Computed values

Crystal & Space group & Case & Theory & EA [eV] \\
\hline
InCa3P3 & Pnma & (101) surface, top layer Ca, then Ca, P and P, from the bulk band edges & hybrid DFT (HSE06) & 1.35 \\